Computed values

Q: What does r2SCAN give for ZnV₂Te₂O₁₀ (space group #2)?
A: The conduction-band density-of-states effective mass is 9.1 mₑ, the electron effective density of states (Nc) at 300 K is 6.9e+20 cm⁻³, the CB1–CB2 separation is 0.15 eV, the effective mass of a hole (m*_h) is 1.6 mₑ, the m*_DOS,h is 2.3 mₑ and the valence band effective density of states N_v at 300 K is 9e+19 cm⁻³.